First-principles data

| Compound | System | Functional | Remark | log10 of the uptake rate on Ru(0001) over that on hydroxylated Si₃N₄ at 150 °C | log10 of the uptake rate on Ru(0001) over that on hydroxylated Si₃N₄ at 250 °C | log10 of the uptake rate on Ru(0001) over that on hydroxylated Si₃N₄ at 350 °C |
|---|---|---|---|---|---|---|
| Ru(0001) (bare) vs. β-Si₃N₄(0001) (OH: 6.0 nm⁻², NH: 6.0 nm⁻²) | initial uptake of bis(ethylcyclopentadienyl)ruthenium after the inhibitor butanal (100 Pa; a full layer wherever it stays), precursor at 10 Pa | transition-state theory on optB88-vdW//r²SCAN+rVV10 (no better than guessing on published processes) | r2SCAN+rVV10 missed its lab check on sticking probabilities; first steps on ideal surfaces, not a film's selectivity; the slab has a lower form; this approach missed its lab check on selectivity; uptake on Ru(0001) is rough | 8.1 | 5.2 | 3.3 |